DFT results

We ran MS2 on orthorhombic ordered Zn₀.₅Hg₀.₅S₀.₂₅Se₀.₂₅Te₀.₅ (#42) (remark: doubtful: it includes the strain energy of another functional's geometry) and found that its ΔE_mix vs. I4̄2m Hg₄SSeTe₂ and I4̄2m Zn₄SSeTe₂ is 14.55 meV atom⁻¹.